compound; space group; system; method; 3rd-order/2nd-order force ratio in percent for thermal displacements with classical statistics; percent of heat-carrying phonon scattering due to four-phonon processes; percentage contribution of tunneling to thermal conductivity
BaLa2WO7; P21/c, #14; evaluated at temperature T = 300 K; r²SCAN; 16; 4; 20
Y3RuO6; R-3, #148; evaluated at temperature T = 600 K; r²SCAN; 19; 7; 18
FeSO3; R-3, #148; evaluated at temperature T = 300 K; r²SCAN+U; 15; 7; 22
CuMn2GeS4; I-42m, #121; evaluated at temperature T = 300 K; r²SCAN; 25; 12; 9
Al4CON2; I-42m; at 600 K; r²SCAN; 17; 9; 2
HoWB4; Pbam, #55; evaluated at temperature T = 300 K; r²SCAN; 11; 3; 1
LiSi2N3; Cmc21, #36; evaluated at temperature T = 600 K; r²SCAN; 16; 12; 3
AuInO2; R-3m; at 300 K; r²SCAN; 19; 15; 0.00
Rb2Pd3S4; Fmmm, #69; evaluated at temperature T = 600 K; r²SCAN; 30; 27; 11
BaGaGeH; P3m1, #156; evaluated at temperature T = 300 K; r²SCAN; 21; 7; 1
MoRu7; P-6m2, #187; evaluated at temperature T = 300 K; r²SCAN; 12; 13; 1
3C-SiC; -; evaluated at temperature T = 300 K; r²SCAN; 10; 1; 1